Computed values

r2SCAN meta-GGA predicts that the (100) surface of Ca2Zn3 [Immm] (8.8 Å film) has an E_surf of 0.87 J m-2.